Calculated properties

We ran r2SCAN+rVV10 on a single Co atom adsorbed on Ir(111) at a biaxial strain of −3% and found that its shortest adatom–Ir bond length at the global-minimum site is 2.46 Å, its elevation above the unadsorbed surface's outermost atom at the energetically lowest site is 1.95 Å, its net atomic charge from Bader analysis at the most stable site is 0.50 e, its adatom local spin magnetic moment, magnitude, by Hirshfeld analysis at the energetically most favourable site is 2.18 μB and its E_hcp − E_fcc is 0.002 eV.